## gas-phase dissociation CrO2H(NMe2) → CrO2(NMe2) + H
PBE0-D3(BJ)//ωB97X-D3(BJ) results
remark: not checked against measurements; the double hybrid and the other functionals disagree
bond dissociation energy at 0 K: 2.16 eV

## gaseous Pt(CO)3(NH3), name: amminetricarbonylplatinum
binary-encounter-Bethe (BEB) theory on G0W0 levels//ωB97X-D3(BJ) results
remark: not checked against measurements
electron-impact ionization rate coefficient (Maxwellian electrons, kT = 2 eV): 8.8e-16 m³/s
electron-impact ionization rate coefficient (Maxwellian electrons, kT = 3 eV): 5.5e-15 m³/s
electron-impact ionization rate coefficient (Maxwellian electrons, kT = 5 eV): 2.9e-14 m³/s
electron-impact ionization rate coefficient (Maxwellian electrons, kT = 10 eV): 1.4e-13 m³/s

## 4H-SiC(0001), with one H on each top Si atom, after replacing 3.1 H per nm² by Cl, reaction H(surface) + 1/2 Cl2(g) → Cl(surface) + 1/2 H2(g), 0.98 nm² cell
r2SCAN+rVV10 results
remark: this method missed its lab check on metals; on the hexagonally stacked one of this polytype's two terraces
mean reaction energy (from zero up to this coverage): -1.94 eV

## reactant complex for gas-phase abstraction from Ta(CH3)3Cl2 by atomic fluorine to give Ta(CH2)(CH3)2Cl2 and HF, doublet
ωB97X-D3(BJ) results
C-H distance (bond that the reaction breaks): 1.10 Å
C-H Mayer bond order (bond that the reaction breaks): 0.94
F-H distance (bond that the reaction forms): 2.68 Å
F-H Mayer bond order (bond that the reaction forms): 0.00

## As at the Σ19 (116) symmetric tilt grain boundary about [1-10] in bcc Mo, one solute atom per 0.61 nm²
GGA-PBEsol results
remark: only its sign in r2SCAN was checked against measurements
Rice-Wang change in the work of separation per solute atom (negative if embrittling) (solute left where the cleavage finds it): -1.19 eV

## Si–O bond cleavage in Si(OSiH3)F2-OSiH3 (a cluster model of SiO2) by H3PO4 in aqueous solution, 2 further explicit waters, etchant at 1 mol/L, associative path
PBE0-D3(BJ)/SMD//B3LYP-D4 results
remark: this method missed its lab check
Gibbs energy of the reactant complex relative to the separated reactants (25 °C): 29.7 kJ/mol
Gibbs energy of the first intermediate relative to the separated reactants (adduct, 25 °C): 28.7 kJ/mol
Gibbs energy of the second intermediate relative to the separated reactants (adduct, 25 °C): 52.1 kJ/mol
Gibbs energy of the third transition state relative to the separated reactants (Si-O breaks, 25 °C): 63.3 kJ/mol
Gibbs energy of the product complex relative to the separated reactants (25 °C): 26.0 kJ/mol

## O monovacancy near the interface of Al2O3-capped, As-terminated GaAs(001), 2.2 Å into the amorphous Al2O3 from interface 1, the upper As-terminated (001) face of GaAs against Al2O3, at a site bonded to 4 Al
HISS results
remark: one site in one model; a nearby site is lower; a lower state of another sort isn't counted; includes a wider rearrangement of the stack; not converged with the cell's size; a lower structure may be missing; the same calculation in HSE06 missed its lab check
transition level above valence band of GaAs (+2/0): 0.41 eV

## monoclinic zirconium(IV) oxide (space group P2_1/c, no. 14), Ge_Zr-Nb_Zr complex, charge -1, atom: Nb with 7 O at 1.92 to 2.30 Å, part of the defect
HSE06 ΔSCF on r2SCAN geometries results
remark: such values missed their lab check, which had only other elements; less sure, as charge may have moved towards the hole
core-level Nb 3d binding-energy shift (relative to Nb on Zr's site at charge +1): -0.90 eV

## bare W(110), surface W atom (bonded to 10 W, and to 2 C and Mg of the adsorbate; 0.2 Å above the adsorbate-free surface's top heavy atom; one of 2 alike) beside intact adsorbed MgCp2, coverage 0.88 per nm²
r2SCAN+rVV10 results
remark: partly dissociated, with a bond stretched by over 18%
shortest bond length W-W: 2.72 Å
longest bond length W-W: 3.23 Å
shortest bond length W-C (to the adsorbate): 2.33 Å
longest bond length W-C (to the adsorbate): 2.47 Å
bond length W-Mg (to the adsorbate): 3.00 Å

## the transition state for diffusion of F into the Si-terminated Mo3Si(110) surface, the most weakly bound atom of an adsorbed layer of 10.3 F atoms/nm² (7 per cell), with the others left on the surface, between its most stable site on the surface and that up to 2.15 Å deep
rev-vdW-DF2 results
remark: the saddle leads to a state with another adatom moved
largest displacement of a host atom (in the cell, from all its F atoms together): 0.40 Å
strain energy of the host lattice (in the cell, from all its F atoms together): 3.59 eV

## near-interfacial V_O in an amorphous La2O3/HfO2 bilayer, both layers amorphous, 2.3 Å into the amorphous HfO2 from interface 1, at a site bonded to 3 Hf
r²SCAN results
remark: one site in one model; not converged with the cell's size; a lower structure may be missing; the same calculation in HSE06 missed its lab check
effective correlation energy U (charge +1): 0.39 eV

## single C adatom on clean NiSi(010) (Pnma setting with b as the shortest axis)
rev-vdW-DF2 results
remark: not checked against measurements; the thin slab distorts; the surface is metastable, as it has a lower form
adsorption energy from the free atom (negative if bound): -6.932 eV

## slab model of the monoclinic Hf0.5Zr0.5O2 (110) surface (P21/c, free-standing, 8 cation layers), Hf and Zr in alternate planes, with 3 HCl taken up on each face per 38 Å² cell
LDA on r2SCAN+rVV10 geometries results
remark: not checked against measurements; sensitive to the arrangement of H
magnitude of the difference between its faces' vacuum levels: 0.12 eV

## combined attack of HF and H3O⁺ on a GeH(SiH3)2-OH cluster representing SiGe with Ge–O bond rupture in aqueous medium, 3 further explicit waters, etchant at 1 mol/L, its parts already together, associative path
PBE0-D3(BJ)/SMD//B3LYP-D4 results
remark: this method missed its lab check
Gibbs energy of the first transition state relative to the separated reactants (Ge-F forms and H transfer, 25 °C): 16.7 kJ/mol
Gibbs energy of the intermediate relative to the separated reactants (adduct, 25 °C): 10.4 kJ/mol
Gibbs energy of the product complex relative to the separated reactants (25 °C): 6.8 kJ/mol

## rutile GeO2 (space group P42/mnm), Sr on Ge's site
r2SCAN with HSE06 band edges + a polaron self-interaction correction results
remark: such peaks were too low in GaN
emission peak if radiative (electron capture at charge -1): 0.78 eV

## Mn substituting for Si at the Σ5 (210)[001] symmetric tilt grain boundary in fluorite NiSi2, substituting for Si 0.2 Å from the boundary plane, one solute atom per 1.30 nm²
r²SCAN results
remark: not checked against measurements
segregation energy from a substitutional site in bulk NiSi2 (negative if bound): 0.11 eV

## MnCl2(10-14), reaction Mn(CF3COO)2* → Mn vacancy + Mn(CF3COO)2(g) at a top Mn atom (originally bonded to 5 Cl), 1.58 nm² cell
rev-vdW-DF2//r2SCAN+rVV10 results
remark: not checked against measurements
desorption energy of the etch product: 2.33 eV

## α-cristobalite SiO2(101) with 4.9 single silanols per nm², reaction O-SiH2(NMe2)* + H2O → O-SiH2(OH)* + HNMe2 (co-reactant's ligand exchange; following O-H* + SiH2(NMe2)2 → O-SiH2(NMe2)* + HNMe2; the grafted Si is bonded to one O of the surface), 1.63 nm² cell
rev-vdW-DF2//r2SCAN+rVV10 results
remark: not checked against measurements
adsorption energy before reaction (negative if bound): -0.65 eV
reaction energy (from the separated reactants to the separated products): 0.01 eV
reaction energy (from the separated reactants to the separated products, at the best site found): -0.38 eV
reaction energy (from the separated reactants to the adsorbed products, before desorption): -0.64 eV
desorption energy of the gaseous product: 0.66 eV

## Si at the coincidence interface of Cu(001) with TiN(001), substituting on the most open Cu site, one solute atom per 0.83 nm², matched at 13:9 surface cells, rotated by 33.7°, TiN strained by 1.5% and 1.5%
r²SCAN results
remark: not checked against measurements; an idealized interface, with no sites tried inside the TiN
segregation energy from a substitutional site in bulk Cu (negative if bound): 0.05 eV

## alpha-aluminum(III) oxide (space group R-3c, no. 167), Be_Al, charge +1, spin 1, about C1 symmetry
PBEsol on HSE06 geometries results
net spin on all the Al atoms: -0.02 electrons
net spin on all the Be atoms: 0.00 electrons
net spin on all the O atoms: 2.02 electrons

## substitutional Si_Ta in the a-Ta2O5-based stack between TiN(001) electrodes, O excess 5.2 nm⁻², 2.7 Å from the electrode's outer plane at interface 1, at a site bonded to 1 N + 6 O, 8.6×10¹³ per cm²
HSE results
remark: one site in one model; only its sign was checked against measurements
shift of the electron barrier (positive if the effective work function rises): -0.16 eV

## monoclinic hafnium(IV) oxide, Sc_Hf-W_Hf complex, charge +2, spin 1/2, about C1 symmetry, nucleus: Sc with 7 O at 2.09 to 2.30 Å, part of the defect, 2.18 Å from the atom with the most spin
HSE results
remark: transition-metal guests' couplings missed their lab check
isotropic ⁴⁵Sc hyperfine coupling a: -11.2 MHz
axial ⁴⁵Sc hyperfine coupling b (A∥ = a + 2b): 0.43 MHz

## tungsten monocarbide (space group P-6m2, no. 187), vacancy-mediated migration of Re, on W's site, paired with a vacancy of W
PBEsol on r2SCAN geometries results
remark: not checked against measurements; activation energies built on it missed their lab check
migration barrier (along [001]): 4.22 eV
upper bound on the migration barrier (in all three dimensions): 4.74 eV
top of the highest hop in which the guest moves (above the lowest guest-vacancy pair): 3.69 eV

## reaction Al(CH3)(Cp)* → Al(Cp)* + CH3* on Al-terminated NiAl(100)
RPBE//rev-vdW-DF2 results
remark: an adsorbate's ring lies on the surface, and has nearly left its metal; the saddle is mainly another motion than the bond's breaking
activation barrier from the adsorbed reactant: 0.85 eV

## WH(O)Cl3 + H2 → WH2(O)Cl2 + HCl (gas-phase protonolysis)
r2SCAN-D4//ωB97X-D3(BJ) (ωB97X-V for some structures) results
remark: the same calculation in ωB97M-V missed its lab check on activation energies
activation enthalpy at 298 K (from separated reactants, singlet path): 107.7 kJ/mol

## RuTi (space group Pm-3m, no. 221), vacancy-mediated migration of Ga, on Ru's site, paired with a vacancy of Ru
optB86b-vdW on r2SCAN geometries results
remark: the same calculation in r2SCAN missed its lab check; an upper bound
activation energy of diffusion at a fixed vacancy concentration: 3.94 eV

## amorphous Ga-Zn oxide (Ga:Zn = 1:5), O atom (bonded to 4 Zn; 3.32 Å from the defect) at interstitial H (charge -1; as H on metal; nearest metals Zn at 1.6 Å, Zn at 1.7 Å, Zn at 2.7 Å, Zn at 2.9 Å and Zn at 3.0 Å)
r²SCAN results
remark: not checked against measurements; a learned potential made the glass; usually not the lowest form at this charge; includes a lasting rearrangement of the glass; without the cell's charged background, about 0.2 eV higher per unit of positive charge; with the core hole its sign may differ
initial-state O 1s binding-energy shift (relative to its element's mean in the defect-free film): -0.67 eV
initial-state O 1s binding-energy shift (relative to the same atom without the defect): -0.25 eV

## substitutional tungsten (W_Ga) near the interface in an amorphous HfO2-on-InGa3Zn2O8 stack, both layers amorphous, 0.9 Å into the amorphous InGa3Zn2O8 from interface 2, at a site bonded to 4 O
HSE results
remark: one site in one model; this method missed its lab check
isotropic W-183 hyperfine coupling of the atom with the most spin (charge state +2): -143.6 MHz

## reaction Ni(Me-amd)2(g) + 7/2 CH3OH(g) → Ni(s) + 7/2 CO(g) + 2 N2(g) + 8 CH4(g), Me-amd: N,N'-dimethylacetamidinate
r2SCAN+rVV10//rev-vdW-DF2 results
remark: this method missed its lab check, putting depositions too far uphill
electronic reaction energy: -1.44 eV
reaction free energy with each gas at 1 bar (200 °C): -8.13 eV
reaction free energy with each gas at 1 bar (300 °C): -9.34 eV
reaction free energy with each gas at 1 bar (400 °C): -10.53 eV

## bare Al(111), band of the antisymmetric Si-C stretch of CH3 bonded to Si (one mode per cell) at the reacting site after the step SiMe3* → SiMe2* + Me* (earlier: SiMe3(NMe2) dissociates at its bond to NMe2), 1.1 nm² cell
r2SCAN+rVV10 results
remark: such values missed their lab check in r2SCAN+rVV10; the product may have lower forms
harmonic wavenumber: 638 cm-1
harmonic wavenumber with D in place of H: 605 cm-1

## monoclinic HfO2(001) film with TaN(001) top and bottom electrodes, Ta atom (bonded to 1 H at 1.91 Å, 5 N at 2.08 to 2.48 Å and 1 Ta at 2.84 Å; bonded to the added H; in the electrode's outer plane) at interstitial H (1.8 Å into the monoclinic HfO2(001) from the electrode's outer plane) in a stack
LAK ΔSCF on r2SCAN geometries results
remark: atoms' shifts narrowly missed their lab check; one small model of the interface; the stack has a lower, rebuilt form
difference of the Ta 4f binding energy from that of gaseous TaF5 (the solid's counted from the Fermi level, and the gas's from the vacuum level): -11.76 eV
core-level Ta 4f binding-energy shift (relative to the mean line inside the electrode without the defect): 0.11 eV

## reaction NH* + O* → OH* + N* on Si/Ti-terminated C54-TiSi2(131) (axes a < b < c)
harmonic transition-state theory on RPBE//rev-vdW-DF2 results
log10 of the forward rate constant in s⁻¹ (200 °C, per site at unit coverages): -6.6
log10 of the forward rate constant in s⁻¹ (300 °C, per site at unit coverages): -3.1
log10 of the forward rate constant in s⁻¹ (400 °C, per site at unit coverages): -0.7
log10 of the backward rate constant in s⁻¹ (300 °C, per site at unit coverages): 1.5